First-principles data

Formula  Case  Theory  Remark  log10(R_Ru(0001)/R_SiO2) for uptake at 150 °C
clean Ru(0001) surface versus an a-SiO2 surface with 4.1 OH groups per nm²  initial uptake of tricarbonyl(trimethylenemethane)ruthenium after the inhibitor 1,2,4-triazole (100 Pa; a full layer wherever it stays), precursor at 10 Pa  transition-state theory on optB88-vdW//r2SCAN+rVV10 (no better than guessing on published processes)  r2SCAN+rVV10 missed its lab check on sticking probabilities; first steps on ideal surfaces, not a film's selectivity; one patch of a glass that a learned potential made; the reference surface relaxed to a lower form; the slab has a lower form; this approach missed its lab check on selectivity; uptake on Ru(0001) may be too high  -3.5